Simulation summary

## vacuum-separated ZrO2 (010) slab containing 6 cation planes and constructed from the non-centrosymmetric orthorhombic structure (space group Pca2_1), c-axis polarization, 2 HF added to each side of the slab, in-plane cell area 27 Å²
PBEsol on r2SCAN+rVV10 geometries results
remark: not checked against measurements; the bare film is only metastable
energy change from the bare film (per HF taken up, negative if favorable): -2.139 eV

## slab model of the tetragonal HfO2 (101) surface (P42/nmc, free-standing, 5 cation layers), Miller indices referred to a 3.6 × 3.6 × 5.2 Å cell, 3 H2O adsorbed per 45 Å² surface cell on each side
r2SCAN+rVV10 results
remark: this method missed its lab check; the bare film is only metastable; it may have no barrier to the lower form; only metastable
energy change from the bare film (per H2O taken up, negative if favorable): -1.419 eV